sinoite (Si2N2O), Sc-on-Si substitution, charge +1, spin 1, about C1 symmetry, nucleus: Si with 1 O at 1.61 Å and 3 N at 1.71 to 1.75 Å, 1.75 Å from the atom with the most spin / DD-PBE0 on HSE06 geometries (remark: the isotropic part lacks core polarization) / Fermi-contact hyperfine coupling a for silicon-29: 14.5 MHz / ²⁹Si anisotropic HFCC A_aniso (A∥ = A_iso + 2A_aniso): -0.20 MHz
short-circuited ZrB2(0001)/ZrO2(001)/ZrB2(0001) capacitor with a polar Pca2_1 film and B-terminated electrodes, single-domain film of 8 cation layers, sharp interfaces, ZrB2 (AlB2 structure) strained to the film lattice, P relative to cubic fluorite / HSE06 band edges on the r2SCAN+rVV10 line-up (remark: this method missed its lab check) / electron barrier height for polarization directed toward the interface: 2.49 eV
α-cristobalite SiO2(101) with 4.9 single silanols per nm², band of the umbrella of CH3 bonded to Si (3 modes per cell) at the reacting site before the step O-SiMe3* + SiH2(NEt2)2 → O-SiH2(NEt2)* + SiMe3(NEt2) (earlier: SiMe3(NMe2) binds at O-H and loses NMe2 as HNMe2), 1.6 nm² cell / r2SCAN+rVV10 (remark: not checked against measurements) / surface-normal component of the infrared intensity per cell: 19 km/mol
β-Si3N4, C–vacancy defect pair (C_{N}–v_{N}), on N bonded to 3 Si at 1.73 Å on average and N bonded to 3 Si at 1.74 Å on average, magnetization 0 μB per cell at charge +2 and 1 μB per cell at charge +1, not the lowest-energy form at charge +1 / r2SCAN (remark: one charge is never the lowest (negative U); such values missed their lab check) / lattice relaxation energy in charge state +2, starting from the relaxed structure of charge state +1: 1.42 eV / dimensionless Huang–Rhys coupling constant S for the defect relaxing in charge state +2 from its charge +1 geometry: 46 / accepting-mode phonon energy ħΩ for charge state +2, along the +2/+1 configuration coordinate: 27 meV / lattice relaxation energy in charge state +1, starting from the relaxed structure of charge state +2: 2.05 eV / dimensionless Huang–Rhys coupling constant S for the defect relaxing in charge state +1 from its charge +2 geometry: 61 / accepting-mode phonon energy ħΩ for charge state +1, along the +2/+1 configuration coordinate: 31 meV
diamond-cubic Ge [#227], substitutional Cr, at the measured lattice, charge 0, spin 1, about Td symmetry, nucleus: Ge with 4 Ge at 2.44 to 2.45 Å, 4.01 Å from the atom with the most spin, mean of 12 alike / HSE06 (remark: may be spin-contaminated; the isotropic part lacks core polarization) / ⁷³Ge Fermi contact hyperfine interaction: -2.49 MHz / b(⁷³Ge) (hyperfine tensor with A∥ = a + 2b): 0.48 MHz
hydroxylated (-111) surface of monoclinic HfO2 with 2.3 terminal OH/nm² and 2.3 bridging OH/nm², band of the O-H stretch of hydrogen-bonded OH bonded to two Hf (the 2nd highest in wavenumber of 3 such; one mode per cell) at the reacting site after the step O-H* + TiCl4 → O-TiCl3* + HCl, computational cell 1.3 nm² in area / PBEsol (remark: such values missed their lab check in r2SCAN+rVV10; the product may have lower forms) / band position (harmonic approximation): 2791 cm^-1
Si(110), with one H on each top Si atom, etch step (*Si)(*SiH)2Si(CH3) + HCl(g) → (*Si)(*SiH)SiCl(CH3) + *SiH2 (HCl breaking the Si-Si chain bond), 1.25 nm² cell / r2SCAN+rVV10 / ΔE_ZPE, adsorbed reactant to TS: 0.00 eV / ΔZPE (separated reactants → TS): 0.02 eV / ZPE correction to the reactant adsorption energy: 0.02 eV / zero-point energy correction to the reaction energy relative to the separated reactants: 0.06 eV
the intermediate in the aqueous cleavage of the Si-O bond of Si(C(CH3)3)(CH3)2-OSiH3 (a cluster model of a silylated oxide or low-k film) by F⁻, 3 further explicit waters, etchant at 1 mol/L, associative path; at this point: adduct / ωB97M-V/SMD//B3LYP-D4 / Wiberg bond index of the Si–O bond to the leaving group: 0.46 / net atomic charge of the silicon centre from intrinsic atomic orbitals: 1.50 e / IAO charge on the leaving O: -1.02 e / Wiberg index of the Si–F bond just formed: 0.33
alpha-quartz GeO2 [P3121], Al on Ge's site next to N on O's site, in its lowest form at each charge / DD-r2SCAN (remark: depends on the cell's size; its two charges lie on unlike sites or axes; not checked against measurements) / pressure coefficient of the (+1/0) transition level relative to the valence band maximum: 80 meV/GPa / ∂(E_CBM − ε(+1/0))/∂P: -33 meV/GPa
intermediate of the gas-phase protolysis Ti(CH3)2Cp2 + HI → Ti(CH3)2CpI + CpH, spin multiplicity 1, reacting bonds limited to the existing Ti-C and the new H-C / ωB97M-V//ωB97X-D3(BJ) (remark: not checked against measurements) / ΔH_298 with respect to the isolated reactants: 105.8 kJ/mol
wurtzite AlN, C–vacancy defect pair (C_{N}–v_{Al}), M_tot = 0 μ_B at q = 0, M_tot = 1 μ_B at q = -1, metastable state at q = -1 / HISS (remark: it has rearranged away from the named sites; one charge is never the lowest (negative U); the same atoms are lower as another defect; this method missed its lab check) / (-1/0) defect level above the top of the valence band: 4.54 eV / (-1/0) defect level below the bottom of the conduction band: 2.08 eV
clean (110) surface of InP, In atom (in C2H6In; bonded to 2 C, and to P and In of the surface) of reacted InMe3 (split into C2H6In (on In and P) and CH3 (on P)), coverage = 0.68/nm2 / PBEsol ΔSCF on r2SCAN+rVV10 geometries (remark: its lab check passed, but had no case like this; other products may be lower) / In 3d5/2 BE shift from the substrate signal: -0.63 eV
freestanding ZrO2 membrane with (011) faces and 8 cation layers, derived from the polar oIII polymorph (Pca2_1), polarization along c, per 38 Å² cell: 1 H2O on each side, 1 H⁺ removed from the positive side and added to the negative side / r2SCAN+rVV10 (remark: not checked against measurements; the bare film is only metastable) / total adsorption energy E_ads of H2O per cell, referenced to the clean film (negative = exothermic): -4.485 eV
reaction HCOOH* → CHOH* + O* on Ru(10-15) precovered with 1.2 DMPD per nm², 1.69 nm² cell, dmpd: 2,4-dimethylpentadienyl / RPBE//rev-vdW-DF2 / transition-state energy relative to the adsorbed reactant: 0.82 eV / reverse barrier height, E_b,rev, from products at infinite separation on the surface: 1.53 eV